compound; space group; case; method; phonon-limited resistivity at 300 K in r2SCAN, with any correction for spin-orbit coupling [μΩ cm]; phonon-limited resistivity at 300 K along the best direction in r2SCAN, with any correction for spin-orbit coupling [μΩ cm]; ratio of the highest to the lowest resistivity by direction in r2SCAN, with any correction for spin-orbit coupling; mean free path of electrons at 300 K in r2SCAN, with any correction for spin-orbit coupling [nm]; Drude lifetime of the electrons at 300 K in r2SCAN, with any correction for spin-orbit coupling [fs]; resistivity at 300 K of a square wire 8 nm wide in r2SCAN, with any correction for spin-orbit coupling [μΩ cm]
Re2C; R3m, rhombohedral; spin-orbit: if heavy; the Boltzmann equation for a metal (on r²SCAN's electron-phonon coupling, with PBEsol's spin-orbit correction); 17.35; 12.93; 1.62; 6.2; 8.4; 17.8